Computed values

crystal & symmetry & method & magnetic moment [μB/atom] \\
\hline
Mg2TeO5 & Cmcm & r²SCAN+rVV10 & 0.00 \\
sillenite-type Bi12GeO20 & - & HSEsol & 0.00 \\
InGaS3 & P61 & r²SCAN & 0.00 \\
BaCu4S4 & I4/m & r²SCAN & 0.00 \\